crystal; space group; method; result
BaCuO2; Cmcm; r2SCAN meta-GGA; "elastic constant (C44) 50.8 GPa; elastic constant (C55) 34.5 GPa; elastic constant (C66) 19.0 GPa"
ZrOs; Pm-3m; r2SCAN meta-GGA; "permittivity at 633 nm (ε1) 23; permittivity at 633 nm (ε2) 22"
CaEu₂I₆; P3̄1m, no. 162; r²SCAN+rVV10; volume 42.8 Å³/atom
lithium ozonide; Imm2, no. 44; r2SCAN meta-GGA; "field gradient Vzz (Li) -0.064 ×10²¹ V/m²; field gradient's asymmetry (Li) 0.32; quadrupole coupling size (Li) 0.062 MHz; highest NQR line (Li) 0.031 MHz"
K₂YbCuCl₆; Fm3̄m, no. 225; r²SCAN+rVV10; "sizes of spin moments (with spin-orbit coupling, Yb) 0.53 μB; sizes of spin moments (with spin-orbit coupling, Cu) 0.26 μB; net spin moment (with spin-orbit coupling) 0.89 μB per formula unit"
Mg₅Cu₄; C2/m, no. 12; r2SCAN meta-GGA; "nearest neighbours (Cu–Cu) 2.44 Å; nearest neighbours (Mg–Cu) 2.65 Å"
Cs₂RbTiBr₆; Pmmn, no. 59; r²SCAN+U+rVV10 shifted to the HSE06 gap; "refractive index at 589 nm (along a) 1.80; refractive index at 589 nm (along b) 1.77; refractive index at 589 nm (along c) 1.78"
NiZr2Se4; C2/m; r2SCAN meta-GGA; formation energy -1.25 eV/atom
Mg₂ZnIn; Pmmm, no. 47; r2SCAN meta-GGA; "mean Bader basin volume (Mg) 7.4 Å³; mean Bader basin volume (Zn) 30.2 Å³; mean Bader basin volume (In) 35.5 Å³"
Cs; P63/mmc; r2SCAN meta-GGA; mean Bader basin volume (Cs) 122.4 Å³
Cs₃Rb₃VI₈; R3̄m, no. 166; r²SCAN+U+rVV10; formation energy -1.50 eV/atom
Ge₅Te₆; R3̄m, no. 166; r²SCAN+rVV10; band centre from the Fermi level (filled shells, Te 5p) -2.89 eV